DFT results

dissociation of adsorbed SiH3N(CH3)2 into adsorbed SiH2N(CH3)2 and H on N(CH3)2-precovered Ni/Si-terminated NiSi(111) (3.5 N(CH3)2/nm²), simulation cell of 1.16 nm² in the surface plane / RPBE//rev-vdW-DF2 (remark: an adsorbed state may be short-lived; the barrier may be far too high, as the path may not begin at the reactant's lowest pose; getting through the layer probably has a higher barrier; the reactant is unbound in this method, so this means little) / intrinsic activation energy of the surface step, from the adsorbed reactant: 1.40 eV
GaSb-I, substitutional tellurium on the antimony site, lowest-energy structure taken separately for each charge / HSE06 (remark: not checked against measurements) / Ω_rel for q = +1 with EF at the valence-band maximum: 6.1 Å3 / relaxation volume of the defect with charge +1, electron chemical potential at the CBM: 30.6 Å3 / linear strain dependence of the formation energy under in-plane biaxial tension on (001), defect charge +1, Fermi level pinned at the valence band edge: -24 meV/% / strain coefficient of the formation energy for uniaxial stress along [110], tension positive, charge state q = +1, EF = VBM: -11 meV/%
amorphous GaZnO_x (Ga/Zn = 1/1), O atom (neighbours Ga at 1.81 Å (which has 4 O), Zn at 1.91 Å (4 O), Zn at 1.93 Å (4 O); 3.2 Å from the defect) at an O vacancy holding one H (charge +1; as H on metal; the missing O was bonded to 2 Ga and 1 Zn; nearest metals Ga at 1.8 Å, Ga at 1.9 Å, Zn at 2.6 Å, Zn at 2.9 Å and Ga at 3.3 Å) / LAK on r²SCAN geometries (remark: such values missed their lab check; a learned potential made the glass) / C_Q(¹⁷O): 4.79 MHz / EFG asymmetry parameter η: 0.28
amorphous TeO2, reaction Te-O + HF → Te-F + H-O of one molecule with one Te-O bond, at one 1.84 Å bond picked for a low transition state and for a low product, with the attacked Te bonded to 3 O, and the leaving O to 1 Te, in the product / r²SCAN+rVV10 (remark: a learned potential made the glass; the molecule splits at another bond first; the attacked bond doesn't fully break) / leaving-group distance d(Te–O_lg) at the attacked Te: 2.04 Å / distance between the attacked Te and the F of the molecule: 2.10 Å / distance between the F of the molecule and the transferred H: 3.53 Å / separation between the departing oxygen and the hydrogen being transferred: 0.97 Å
reaction Ir(EtCp)(chd)* → Ir(EtCp)* + chd* on Ir(100), chd: 1,3-cyclohexadiene / rev-vdW-DF2 (remark: this method missed its lab check; an adsorbed state has a lower form, perhaps behind a barrier; a much lower path may exist; DFT didn't follow the whole path) / intrinsic activation energy of the surface step, from the adsorbed reactant: 2.62 eV
corundum (Al2O3), substitutional carbon on the oxygen site adjacent to a copper interstitial defect, lowest-energy structure taken separately for each charge / r2SCAN (remark: the spin is unsure; not checked against measurements) / Ω_rel for q = +1 with EF at the valence-band maximum: 15.2 Å3 / relaxation volume of the defect with charge +1, electron chemical potential at the CBM: 23.1 Å3
alpha-quartz SiO2 (P3221), Al on Si's site next to interstitial Na, charge +1, spin 1/2, about C1 symmetry, nucleus: O with 1 Si at 1.68 Å and 1 Al at 1.81 Å, with the most spin / HSE06 (remark: HSE06, which gave the structure, may spread the hole too far) / ¹⁷O A-tensor eigenvalue of smallest magnitude: 58.3 MHz / intermediate-magnitude principal value of the ¹⁷O hyperfine tensor: 58.7 MHz / ¹⁷O principal hyperfine coupling constant (largest in magnitude): -245 MHz / core-polarization contribution to the ¹⁷O isotropic hyperfine coupling constant: 84.8 MHz
bare amorphous HfO2, surface Hf atom (bonded to 6 O, and to O of the adsorbate; 2.0 Å below the adsorbate-free surface's top heavy atom) beside reacted acetylacetone (enol) (split into C5H7O2 (on Hf) and H (on O)), coverage 0.84 per nm² / r²SCAN+rVV10 (remark: one small patch, and a learned potential made the glass; other products may be lower) / Hf-O bond length (min): 2.00 Å / longest Hf–O bond: 2.61 Å / bond length between surface Hf and adsorbate O: 2.15 Å
cubic In2O3 (space group Ia-3) in which Mo replaces 3.12% of the In atoms (9.5×10²⁰ cm⁻³), neutral dopants periodically arranged on sites of symmetry -3 with 6-fold oxygen coordination, undoped lattice constants from r2SCAN, SOC omitted / LAK on r²SCAN geometries (remark: not checked against measurements; another form is close in energy, and other methods may prefer it; dopant states pin the Fermi level, so the carrier count is an estimate) / mean position of the minority-spin Mo d resonance in the conduction band with respect to the valence band top: 5.40 eV / minority-spin Mo d conduction-band level bottom above the VBM: 5.00 eV / minority-spin Mo d CB-resonance top, E − E_VBM: 5.72 eV / occupancy f of the Mo-d level in the CB (minority spin): 0.0 % / fraction on the molybdenum atom of the minority-spin Mo d level in the conduction band: 52 %
AlN(0001), with OH on three in four of the top Al atoms and H2O on the rest, after adsorbing 8.0 HF per nm², 1.00 nm² cell / r²SCAN+rVV10 (remark: a rebuilt layer, which a real surface needn't reach; the polar slab has an unscreened field; the starting surface has a lower form) / mean net Bader charge before modification, lifted surface Al atoms bonded to 2 added F atoms: 2.52 e / mean Bader charge of lifted surface Al bonded to 2 F from the added atoms, after modification: 2.62 e
hafnon (HfSiO4), substitutional yttrium on the hafnium site adjacent to a missing oxygen atom, lowest-energy structure taken separately for each charge / r2SCAN (remark: not checked against measurements) / min eig(Pij), elastic dipole tensor, q = +1, EF − E_VBM = 0 (positive for expansion): 6.2 eV / middle of the three eigenvalues of the elastic dipole P, charge state q = +1, Fermi level pinned at the VBM, P > 0 for expansion: 10.6 eV / highest principal component of the elastic dipole tensor, P_max (charge state +1, Fermi level at the valence band maximum, positive for expansion of the host): 19.1 eV
Al8SbAs7 (F-43m), interstitial B, an ordered alloy / HSE06 (remark: this charge state isn't settled) / nearest-neighbour distance dNN of B (neighbour: Al), charge +3: 2.15 Å / nearest-neighbour distance dNN of B (neighbour: Al), charge +1: 2.07 Å / nearest-neighbour distance dNN of B (neighbour: Al), charge -1: 2.07 Å
Si(OSiH3)3-OH (SiO2 cluster model) + F⁻ at TS1 of aqueous Si-O bond cleavage, 3 further explicit waters, etchant at 1 mol/L, associative path; at this point: Si-F forms / B3LYP-D4/C-PCM / absolute value of the imaginary frequency: 102 cm^-1
wurtzite GaN (P63mc), Mn on Ga's site next to S on N's site, net spin 4 μB at charge +1 and 5 μB at charge 0, in a metastable form at charge +1 / DD-r²SCAN (remark: the carrier changes its orbital on the way; from an extrapolated curve; such barriers missed their lab check, and real ones can be far lower) / hole capture barrier Eb (classical, CCD, initial charge state q = 0): 0.17 eV
bare monoclinic ZrO2(001), C atom (in C3H9Si; bonded to 3 H and Si; one of 3 alike) of reacted SiMe3Cl (split into C3H9Si (on O) and Cl (on Zr)), coverage 0.93 per nm² / PBEsol ΔSCF on r²SCAN+rVV10 geometries (remark: not checked against measurements; the surface is metastable, as it has a lower form; other products may be lower) / ΔBE(C 1s) vs. C bonded to 3 H and 1 Si in Me3SiCl(g): -0.92 eV
amorphous Al2O3 on amorphous InGaZnO4, O vacancy with added 2 H (charge +4; 6.3 Å into the amorphous InGaZnO4 from the interface; nearest its centre are Ga at 1.8 Å, O at 2.1 Å and O at 2.1 Å) in a stack / PBEsol on HSE06 geometries (remark: atoms' shifts narrowly missed their lab check; one small model of the interface; includes a wider rearrangement of the stack; an unsure alignment; the passivant doesn't stay bonded at the defect) / initial-state contribution to the defect-induced Ga 2p binding-energy shift of an atom 1.8 Å from the defect's center: 0.58 eV / initial-state ΔBE(O 1s) due to the defect (single atom, lower ΔBE of 2 site types 2.1 Å from defect center): 0.65 eV / defect-induced chemical shift of the oxygen 1s binding energy (initial state, one atom, higher-valued of 2 environments at 2.1 Å from the defect centre): 0.83 eV / initial-state contribution to the defect-induced O 1s binding-energy shift of an atom 2.4 Å from the defect's center: 0.19 eV / initial-state contribution to the defect-induced Ga 2p binding-energy shift of an atom 2.4 Å from the defect's center: 0.78 eV / initial-state contribution to the defect-induced O 1s binding-energy shift of an atom 2.6 Å from the defect's center: 0.54 eV
dissociation of adsorbed RhCl(PF3)2 into adsorbed Rh(PF3)2 and Cl on C2H5-precovered Rh(111) (5.1 C2H5 per nm²), simulation cell of 1.57 nm² in the surface plane / optB88-vdW//rev-vdW-DF2 (remark: the same calculation in rev-vdW-DF2 missed its lab check on clean surfaces' barriers; the barrier may be too high, as the path starts above the reactants' lowest state; no saddle was found on the path) / ΔE_max of the proposed path vs. adsorbed reactant: 0.29 eV / apparent barrier along the proposed path, referenced to the gas-phase reactant: -1.64 eV / difference in the proposed energy profile's maximum, precovered minus clean surface, with the gas phase as energy zero: 1.69 eV
H3PO4-induced splitting of SiF3-OSiH3 (SiO2 model cluster) at its Si–O bond under aqueous conditions, associative attack at 1 molar etchant, with 3 more water molecules included explicitly / PBE0-D3(BJ)/SMD//B3LYP-D4 (remark: this method missed its lab check) / product-complex free energy at 25 °C, referenced to the free reactants: 23.5 kJ mol⁻¹
a Ga dangling bond (backed by two As and one O) with added Cl near the interface of Al2O3 on Ga-terminated GaAs(001), 0.7 Å into the GaAs from interface 1, the upper cation-terminated (001) face of GaAs against Al2O3 / HISS (remark: one site in one model; the site was built around H, so may be tight; a lower structure may be missing; the passivant also bonds to other atoms; not checked against measurements) / energy gain on capture of a free Cl atom (positive if bound) without change of the charge state 0: 3.62 eV / binding energy of Cl in the p-type limit (EF at the GaAs VBM, free-atom reference, positive if bound): 2.22 eV / Cl removal energy referenced to the free atom at EF = (Ec + Ev)/2 of GaAs (positive if bound): 3.03 eV / binding energy with respect to free atomic chlorine for a Fermi level at the GaAs conduction-band edge (positive means favourable): 3.26 eV
amorphous InGaO_x (In/Ga = 1/1), O atom (bonded to 1 In and 2 Ga; 2.48 Å from the defect) at interstitial H (charge +1; as a hydroxyl; nearest metals Ga at 2.4 Å, Ga at 2.5 Å, Ga at 2.5 Å, Ga at 2.6 Å and In at 3.2 Å) / HSE06 on r²SCAN geometries (remark: such values missed their lab check; a learned potential made the glass) / C_Q(¹⁷O): 5.49 MHz
transition state for gas-phase ligand exchange between NbI5 and TiCl4 to give NbClI4 and TiCl3I, step 1 of 2 on the singlet surface / ωB97X-D3(BJ) / absolute value of the imaginary frequency: 22 cm^-1 / total Hirshfeld charge of the reactant 1 fragment: -0.01 e
gaseous Ni(OH)(hfac), name: (hexafluoroacetylacetonato)(hydroxo)nickel / ωB97M-V//ωB97X-D3(BJ) (remark: not checked against measurements) / vertical EA: 1.73 eV / adiabatic electron affinity (EA_a): 2.07 eV / anion vertical electron detachment energy (VEDE): 2.36 eV
a free-standing (100) film of 6 cation layers cut from β (C2/m) Ga2O3, indexed on a 12.2 × 3.0 × 5.8 Å cell, 2×1 cell, bare, doped with 2 Mg for Ga and 1 O vacancy per 35 Å² cell, dopants in the second cation layer / r²SCAN+rVV10 (remark: not checked against measurements; the k-mesh can miss a band edge) / ionisation energy I for the face near the dopant sites: 6.89 eV / VBM depth below the far-side vacuum level: 7.34 eV / electron affinity of the surface near the dopants: 4.21 eV / EA (far face): 4.66 eV / calculated electronic band gap (counting any surface states): 2.7 eV
W(110) precovered with 0.5 ML O in threefold hollow sites (2×1), with 14.2 F/nm² then adsorbed, lateral cell area of 1.13 nm² / r²SCAN+rVV10 (remark: a rebuilt layer, which a real surface needn't reach) / number of back bonds broken in the simulation cell: 12
SiH2I2* dissociation into SiH2I* and I* on Si-terminated TaSi2(10-12) with 7.9 preadsorbed Br atoms per nm², simulation cell of 1.53 nm² in the surface plane / rev-vdW-DF2 (remark: this method missed its lab check on clean surfaces' barriers; the layer has a lower arrangement that the search missed; the surface itself rearranges; the layer rearranges into a higher form than its reference, and a lower one may exist; may include a further rebuilding of the surface; only an estimate, as no saddle converged) / transition-state energy referenced to the vapor-phase reactant: 2.07 eV
amorphous InZnO_x (In/Zn = 1/5), Zn atom (bonded to 4 O; 3.82 Å from the defect) at an O vacancy holding two H (charge +2; as one H on metal and a hydroxyl; the missing O was bonded to 4 Zn; nearest metals Zn at 1.9 Å, Zn at 2.0 Å, Zn at 2.2 Å, Zn at 2.4 Å and Zn at 2.7 Å) / HSE06 on r²SCAN geometries (remark: such values missed their lab check; a learned potential made the glass) / C_Q (e²qQ/h) of ⁶⁷Zn: 37.4 MHz
pristine RuO2(110), ordered monolayer of the alcohol C4H10O (R-OH → RO* + H*, R = butyl, H* on a surface anion), coverage 5.1 molecules nm⁻², 2 per surface cell / optB88-vdW on rev-vdW-DF2 geometries (remark: this kind of calculation missed its lab check; r2SCAN+rVV10's magnetism here may be an artefact; such changes were mostly too negative; noisy by about 0.05 eV; protons moved, so the layer isn't quite the equation's product; without spin, though the layer may be magnetic) / work function change upon coating: -1.38 eV
bilayer In2S3 in the α-In2Se3 structure with oppositely polarized layers (octahedral sides inward, AbBcA BaCcB stacking), 8 GPa out-of-plane compression, bottom-to-top site notation, anions capitalized / r²SCAN+rVV10 (remark: not checked against measurements; a layer's own planes slip at some shifts, so it may keep its form only by symmetry) / valence band maximum with respect to the top-side vacuum level, at 0.39 of the Γ→K distance: -5.027 eV / fraction of the VBM state localized on layer 1 from the bottom: 50 % / fraction of the VBM state localized on layer 2 from the bottom: 50 % / Γ-valley conduction band edge Ec relative to the vacuum level on the upper side: -4.120 eV / proportion of the conduction-band-edge state localised in layer 1 from the bottom: 52 % / proportion of the conduction-band-edge state localised in layer 2 from the bottom: 48 %
the reaction Mo(N(CH3)2)4* → Mo(N(CH3)2)3* + N(CH3)2* on Si-terminated tetragonal MoSi2(112) / harmonic transition-state theory on r²SCAN+rVV10//rev-vdW-DF2 (remark: the same calculation in rev-vdW-DF2 missed its lab check on barriers; the barrier may be far too high, as the path may not begin at the reactant's lowest pose; no saddle, as the path falls straight to the products; further bonds break past the saddle) / log₁₀ of the forward rate constant kf (s⁻¹) at 200 °C: 9.6 / log₁₀ of the forward rate constant kf (s⁻¹) at 300 °C: 10.2 / log₁₀ of the forward rate constant kf (s⁻¹) at 400 °C: 10.6 / lg(k_rev/s⁻¹) at 300 °C, site-normalised, unit coverages: -14.4
transition state for gas-phase ligand exchange between ReF6 and AlH3 to give ReHF5 and AlH2F, on the doublet potential energy surface, step 2 of 2 / ωB97X-D3(BJ) / Re-F bond length (bond that breaks during the reaction): 2.22 Å / MBO of the Re–F bond that breaks in the reaction: 0.30 / Al-H bond length (bond that breaks during the reaction): 2.04 Å / MBO of the Al–H bond that breaks in the reaction: 0.15 / Re–H distance (bond formed in the reaction): 1.67 Å / Mayer bond order of the Re–H bond formed in the reaction: 0.79
O vacancy with 2 F atoms added near the interface between amorphous Al2O3 and monolayer MoS2, at a depth of 1.5 Å in amorphous Al2O3 from interface 1 / r²SCAN+rVV10 (remark: one site in one model; includes a wider rearrangement of the stack; a lower structure may be missing; not checked against measurements) / binding energy (positive if bound) relative to 2 separate atoms of interstitial F 5.2 Å into the amorphous Al2O3 (Fermi level at the VBM of monolayer MoS2): 0.73 eV / binding energy (positive if bound) relative to 2 separate atoms of interstitial F 5.2 Å into the amorphous Al2O3 (Fermi level at mid-gap of monolayer MoS2): 0.73 eV / binding energy (positive if bound) relative to 2 separate atoms of interstitial F 5.2 Å into the amorphous Al2O3 (Fermi level at the CBM of monolayer MoS2): 0.73 eV
amorphous InZnO_x (In/Zn = 1/1), In atom (with a share of the trapped electrons; neighbours O at 2.18, 2.23, 2.25 and 2.60 Å; nearest metal In at 3.07 Å; 1.58 Å from the defect) at an O vacancy with one H 2.2 Å away (charge -1; as H on metal; the missing O was bonded to 2 In and 1 Zn; the metals nearest to the vacant site are In at 1.6 Å, In at 1.8 Å, Zn at 2.3 Å, In at 3.2 Å and In at 3.3 Å) / LAK on r²SCAN geometries (remark: such values missed their lab check, which had only other elements; a learned potential made the glass; the structure isn't a minimum in HSE06; it may ionize in a larger cell; metals trap two of the electrons, and in HSE06 such forms are almost never as stable as charge +1) / ¹¹⁵In C_Q: -271 MHz / EFG asymmetry parameter η: 0.54